[r2SCAN] Y₂Co₃Al [R-3m]: formation energy = -0.22 eV/atom
[r2SCAN] Na2GaAlC2 [P-4m2]: formation energy = 0.28 eV/atom
[HSE06] alpha-quartz GeO2 [P3121]: theoretical least direct gap = 5.52 eV [lab value: band gap = 6.6 eV (hexagonal, quartz type)]
[r2SCAN] TiV2W [F-43m]: formation energy = 0.01 eV/atom
[PBEsol] CaNiSn [P4/nmm]: volume = 21.8 Å³/atom
[r2SCAN] LiCuO₂ [Fd-3m]: density = 4.98 g/cm³, energy above competing phases = -45 meV/atom, cohesive energy = 4.05 eV/atom
[r2SCANh] NaMg₄N₃ [R-3m]: theoretical least direct gap = 2.09 eV, density = 2.61 g/cm³, energy above competing phases = 127 meV/atom
[r2SCAN] Cs₂AgP₇ [P1]: volume = 37.5 Å³/atom